At the a mean-field microkinetic model on r2SCAN+rVV10//rev-vdW-DF2 (worse than guessing on published processes) level, thermal Ru ALD on Ru(0001) using Ru(C6H6)(chd) followed by NH3 (doses: 10 Pa for 2 s then 100 Pa for 10 s, with 5 s purges, chd: 1,3-cyclohexadiene) (remark: this model missed its lab check; the model has no sink for the precursor's carbon, so any that stays limits growth; no growth of Ru, with solid C favoured; that may be false, as this functional puts deposition too far uphill; a gap in growth may be false, as a full layer can jam in the model) shows a net Ru GPC at 200 °C of 0.00 atoms/nm² and a net Ru GPC at 300 °C of 0.00 atoms/nm². According to a mean-field microkinetic model on RPBE//rev-vdW-DF2 (worse than guessing on published processes), thermal ALD of RuSi on Ru/Si-terminated CsCl-type RuSi(110) from Ru(acac)3, then SiH3CH3 (doses: 10 Pa for 2 s then 100 Pa for 10 s, with 5 s purges, acac: acetylacetonate) (remark: this model missed its lab check; the model has no sink for the precursor's carbon, so any that stays limits growth; saturation is unsure, as dense layers rebuild the surface; no growth of RuSi, with solid C favoured; that may be false, as this functional puts deposition too far uphill) has a net Ru GPC at 100 °C of 0.00 atoms/nm² and a net Si GPC at 100 °C of 0.00 atoms/nm².